First-principles data

compound  symmetry  theory  remark  hole effective mass mh* harmonically averaged over directions [m0]
Cd5S3SeTe  Imm2  LDA  doubtful  0.156